LAK on r²SCAN geometries predicts that P63mc ZnO containing 2.6×10²¹ cm⁻³ of Ti_Zn substitutional defects (6.25% of Zn sites) (periodic neutral dopants, r2SCAN lattice of the undoped material, dopant site symmetry m, SOC not included) (remark: not checked against measurements; another form is close in energy, and other methods may prefer it) has a mean energy of the lowest Ti d majority-channel level in the conduction band above the VB edge of 2.64 eV, a minimum energy of the lowest spin-majority Ti d level in the CB, measured from the valence band maximum of 2.52 eV, an upper band edge of the lowest majority-channel Ti d state in the conduction band relative to the VBM of 2.73 eV, an occupation of the lowest majority-spin Ti d state in the CB of 100 % and a Ti weight of the lowest majority-spin Ti d level in the conduction band of 82 %. LAK with a full core hole on r²SCAN geometries predicts that an O atom (neighbours Ga at 1.82 Å (which has 4 O), Zn at 1.99 Å (5 O), In at 2.05 Å (6 O)) in a-InGaZnO4 (low density, 5.24 g/cc) (quenched structure 5, no defects, broadening of 1 eV, energy axis shifted so the ZnO peak matches experiment) (remark: not checked against measurements; a learned potential made the glass) has a σ_peak (O K-edge absorption, 1st of 5 peaks) of 1.06 Mb, a X-ray absorption cross-section σ at the 2nd of 5 O K-edge peaks of 0.65 Mb, an O K-edge XAS peak height (absolute cross section, 3rd of 5 peaks) of 0.68 Mb, a peak absorption cross section σ_peak at the oxygen K edge (4th peak out of 5) of 0.52 Mb and a peak absorption cross section σ_peak at the oxygen K edge (5th peak out of 5) of 0.48 Mb.